We ran DFT-r2SCAN on FeSi-type CrSi (remark: the magnetic order is undecided) and found that its net magnetization is 0.3 μB per atom.

When FeCr2Se4 in C2/m is calculated with DFT-r2SCAN, the net magnetization is 0.0 μB per atom.

When Ti5Bi in Cmmm is calculated with r2SCAN+rVV10, the net magnetization is 0.0 μB per atom.

We ran DFT-r2SCAN on Tm-123 (Ba₂TmCu₃O₇) (remark: 4f moments left out) and found that its net magnetization is 0.0 μB per atom.

When HfZr₄N in No. 15 is calculated with DFT-r2SCAN, the net magnetization is 0.0 μB per atom.

We ran r2SCAN+U on NiGeTeO₆ in No. 163 and found that its net magnetization is 0.0 μB per atom.

When Hf₂S in No. 164 is calculated with DFT-r2SCAN, the net magnetization is 0.0 μB per atom.

When CsMn₂V₂O₇Cl in No. 28 is calculated with r2SCAN+U, the net magnetization is 0.0 μB per atom.